reduced-density amorphous InGaZnO4 (ρ = 5.53 g cm⁻³), Ga atom (bonded to 5 O; to 4 O without the defect; 2.38 Å from the defect) at interstitial H (charge -1; as a hydroxyl; nearest metals Ga at 2.4 Å, In at 2.8 Å, In at 2.8 Å, Ga at 2.9 Å and Zn at 2.9 Å) / LAK on r2SCAN geometries (remark: such values missed their lab check; a learned potential made the glass; it may ionize in a larger cell; metals trap two of the electrons, and in HSE06 such forms are almost never as stable as charge +1; includes a lasting rearrangement of the glass) / quadrupole coupling C_Q of ⁷¹Ga 21.0 MHz